According to HSE06, Ba2NiSi3 (P-62m) has an electronic DOS in a window of about ±0.4 eV centered on the Fermi energy of 0.279 states/eV per atom.